Calculated properties

| Compound | Symmetry | Case | Theory | Remark | Result | lab value |
|---|---|---|---|---|---|---|
| FeB-type hafnium monosilicide(100) surface | - | 10.4 Å film | rVV10 | doubtful: it includes the strain energy of another functional's geometry | E_surf 2.57 J m⁻² | - |
| trigonal Hf2NbCN2 | P3m1 | neutral Nb monovacancy, 24-atom cell, from the pure elements | PBEsol | - | E_f 3.46 eV | - |
| trigonal Al2Cu | P-3m1 | neutral Al monovacancy, 27-atom cell | LDA | - | density of states N(E) averaged over approximately E_F ± 0.4 eV 0.318 states/eV per atom | - |
| trigonal bismuth telluroiodide | P3m1 | ultrathin sheet, 1 layer | revPBE+D3(BJ) | doubtful | electron affinity (EA) 3.70 eV | - |
| trigonal GaAlNAs | P3m1 | - | PBE | - | density of states N(E) averaged over approximately E_F ± 0.2 eV 0.110 states/eV per atom | - |
| dhcp copper(0001) surface | - | 4.1 Å film | PW91 | doubtful: it includes the strain energy of another functional's geometry | E_surf 1.19 J m⁻² | Cu (Fm-3m): mean surface energy = 1.65 J/m² (solid-vapour) |
| Ga5P2As3 | Imm2 | - | PBEsol | doubtful | one-third of the trace of the high-frequency dielectric tensor 12.49; n_∞ (orientational average) 3.534 | - |
| cubic LiMg2Ga(110) surface | Fm-3m | 9.2 Å film | r2SCAN | doubtful: it includes the strain energy of another functional's geometry | E_surf 0.67 J m⁻² | - |
| SnWO5 | Pmc21 | - | r2SCAN | - | E_f -1.81 eV/atom | - |
| Mg3ZnO4 | Pm-3m | In substituting for Zn, 1 in 4 | PET-OMat-S+D3(BJ) (machine-learned potential) | - | energy of substitution 2.34 eV | - |
| monoclinic NiAg3Cu4 | Cm | - | PBEsol | - | net spin moment 0.01 μB per atom | - |
| monoclinic TaZrS4 | P2/m | neutral Ta monovacancy, 24-atom cell | r2SCAN+D3(BJ) | - | mean radial displacement of the defect's first coordination shell (positive outward) 0.095 Å; maximum host-atom displacement 0.154 Å | - |